Crystal; Symmetry; Method; Theoretical Eg [eV]
Nb3IrPd2; No. 123; vdW-DF2; 0.0
HfSe2Br2; No. 2; RS-DDH; 2.6